DFT results

Task: estimate the optB88-vdW result for the (001) surface of Hf5C4N [I4/m] (9.2 Å film) (remark: doubtful: it includes the strain energy of another functional's geometry).
Answer: surface energy per unit area 2.14 J/m2

Task: estimate the DFT-PBEsol result for a neutral vacancy on the Fe sublattice (site 1 of 2) in RhFe₃Sb₈ [P2/m, monoclinic] (24-atom cell).
Answer: average outward displacement of the defect's nearest neighbors -0.025 Å and displacement d_max of the most displaced host atom 0.074 Å

Q: What does DFT-HSE06 give for the (100) surface of SrRh2Bi2 [P21/m] (9.6 Å film)?
A: The N(E) within ~0.2 eV of EF is 0.402 states/eV per atom.

Q: What does DFT-HSE06 give for W3Mo [P4/mmm]?
A: The N(E) within ~0.4 eV of EF is 0.347 states/eV per atom.

Task: estimate the DFT-HSE06 result for a neutral vacancy on the Ba sublattice in Fe₂BaC₂ [I4/mmm, tetragonal] (25-atom cell, from the pure elements) (remark: doubtful: it includes the strain energy of another functional's geometry).
Answer: defect formation energy 1.13 eV

Q: What does DFT-HSE06 give for a neutral vacancy on the Al sublattice (site 1 of 2) in SnAl₃Nb₁₂ [Pmmm, orthorhombic] (32-atom cell, from the pure elements) (remark: doubtful: it includes the strain energy of another functional's geometry)?
A: The defect formation energy is 4.39 eV.

Task: estimate the DFT-PBEsol result for substitutional Sr on the Lu site in scheelite VLuO₄ (1 in 4).
Answer: net spin magnetisation per cell 0.977 μ_B and largest atomic spin magnetic moment 0.108 μ_B

Q: What does DFT (LDA) give for the (110) surface of NbRbS₃ [Cmc2₁, orthorhombic] (12.2 Å film)?
A: The CBM depth below vacuum is 4.45 eV.

Q: What does DFT-HSE06 give for W substituting for Mg in Mg2C3 [C2/m] (1 in 16)?
A: The theoretical largest energy gap near the Fermi level is 0.561 eV, the theoretical energy of the lowest unoccupied state relative to the highest occupied state is 0.561 eV, the net spin magnetisation per cell is 2 μ_B and the largest atomic spin magnetic moment is 0.981 μ_B.

Task: estimate the Stillinger-Weber (force field) result for Zn2Hg3SeTe4 [C2].
Answer: transverse elastic wave velocity in the polycrystal 1.574 km s⁻¹ and θD from elastic constants 168.9 K

Q: What does DFT-PBEsol give for ZnCuLuAs₂ [P3m1, trigonal]?
A: The N(E) within ~0.4 eV of EF is 0.110 states/eV per atom.

Q: What does DFT-PBEsol give for the (110) surface of Ti₆C₅ [C2/m, monoclinic] (4.4 Å film)?
A: The N(E) within ~0.2 eV of EF is 0.778 states/eV per atom.

Q: What does DFT-HSE06 give for the (112̄0) surface of CoAuS₂ [R3̄m, rhombohedral] (10.0 Å film)?
A: The CBM depth below vacuum is 4.88 eV.

Q: What does SevenNet-l3i5 (machine-learned potential) give for the (101̄0) surface of Sn₂In₃RhSr₃ [P6̄2m, hexagonal] (20.0 Å film)?
A: The surface energy per unit area is 0.41 J/m2.

Task: estimate the MACE-MPA-0 (machine-learned potential) result for a neutral Au vacancy in HfPdAu2 [Pmmn] (32-atom cell, from the pure elements).
Answer: defect formation energy 1.46 eV

Q: What does DFT (LDA) give for the (110) surface of Co₃Ir₂ [I4/mmm, tetragonal] (7.5 Å film)?
A: The N(E) within ~0.2 eV of EF is 1.494 states/eV per atom, the spin polarisation of the electronic states near the Fermi level is -22.44 % and the largest atomic spin magnetic moment is 1.692 μ_B.

Q: What does DFT-PBEsol give for the (101̄0) surface of AlNi₄Hf₂Mg [P3̄m1, trigonal] (10.7 Å film)?
A: The N(E) within ~0.2 eV of EF is 0.595 states/eV per atom.

Task: estimate the DFT-HSE06 result for the (010) surface of InGa2As2Sb [Cm] (4.2 Å film).
Answer: surface energy per unit area 0.43 J/m2

Task: estimate the DFT-PBEsol result for the (101̄0) surface of GaZr₂ [P6₃/mmc, hexagonal] (12.5 Å film).
Answer: theoretical band gap 0.00 eV
Experiment gives bulk GaZr2 (C16, I4/mcm) a band gap of 0 eV (a metal, no gap).

Task: estimate the vdW-DF result for a neutral H interstitial in FeMn₃Nb₄ [Pmmm, orthorhombic] (32-atom cell).
Answer: N(E) within ~0.4 eV of EF 0.679 states/eV per atom, spin polarisation of the electronic states near the Fermi level 22.57 %, net spin magnetisation per cell 4.313 μ_B and largest atomic spin magnetic moment 1.294 μ_B

Task: estimate the DFT-r2SCAN result for the (010) surface of In₃Se₂S₂ [C2/m, monoclinic] (5.8 Å film).
Answer: nearest-neighbor distance averaged over all atoms 2.572 Å, film thickness (nucleus to nucleus) 4.337 Å and shortest interatomic distance d_min 2.463 Å

Task: estimate the HSE06+D3(BJ) result for a two-dimensional structure of V₂TiSe₆ [C2/m, monoclinic] (1 layer) (remark: doubtful: the cells may be in different spin or electronic states, so their differences needn't come from the stated change).
Answer: N(E) within ~0.2 eV of EF 0.143 states/eV per atom, spin polarisation of the electronic states near the Fermi level 29.36 % and largest atomic spin magnetic moment 1.681 μ_B

Task: estimate the HSE03 result for the (110) surface of BiPd₂ [Cmc2₁, orthorhombic] (10.1 Å film).
Answer: theoretical band gap 0.00 eV
Experiment gives bulk BiPd2 (B8_1, P63/mmc) a band gap of 0 eV (a metal, no gap).

Task: estimate the DFT-r2SCAN result for a neutral vacancy on the Co sublattice in Co₂GdGe₂ [I4/mmm, tetragonal] (30-atom cell) (remark: doubtful).
Answer: N(E) within ~0.4 eV of EF 0.502 states/eV per atom, spin polarisation of the electronic states near the Fermi level 1.22 %, net spin magnetisation per cell 0.728 μ_B and largest atomic spin magnetic moment 7.171 μ_B

Task: estimate the MACE-MPA-0 (machine-learned potential) result for the (010) surface of In₂B₂As₃Sb [Cm, monoclinic] (9.3 Å film).
Answer: surface energy per unit area 0.27 J/m2

Task: estimate the HISS result for the (0001) surface of Al₄Cu [R3̄m, rhombohedral] (11.1 Å film).
Answer: theoretical band gap 0.00 eV

Task: estimate the DFT-HSE06 result for the (100) surface of AlPd₂LaMg [P4/nmm, tetragonal] (10.7 Å film) (remark: doubtful: it includes the strain energy of another functional's geometry).
Answer: surface energy per unit area 1.03 J/m2

Q: What does DFT-PBEsol give for FeYB [P4/nmm, tetragonal]?
A: The unit-cell parameter a is 3.513 Å and the unit-cell edge length c is 7.558 Å.

Task: estimate the DFT-r2SCAN result for a neutral Rb vacancy in Rb2Li2ZrTe4 [C2] (36-atom cell).
Answer: average outward displacement of the defect's nearest neighbors -0.031 Å and displacement d_max of the most displaced host atom 0.235 Å

Task: estimate the N12-SX result for the (110) surface of ordered Cd₀.₅Zn₀.₅S [Pmn2₁, orthorhombic] (10.2 Å film).
Answer: CBM depth below vacuum 3.50 eV

Q: What does PET-OMat-S (machine-learned potential) give for substitutional Si on the Al site (site 1 of 4) in Al₇P₆As [Imm2, orthorhombic] (1 in 14)?
A: The energy of substitution is 1.25 eV.

Task: estimate the DFT-r2SCAN result for a neutral vacancy on the vanadium sublattice in VHf₃C₄ [Pm3̄m, cubic] (32-atom cell).
Answer: N(E) within ~0.4 eV of EF 0.249 states/eV per atom